Task: estimate the DFT-PBEsol result for NiCuAl (space group Imma).
Answer: mean atomic volume 12.2 Å3/atom

Task: estimate the MS-PBEl result for AlIn2Se4 (space group I-4).
Answer: mean atomic volume 30.6 Å3/atom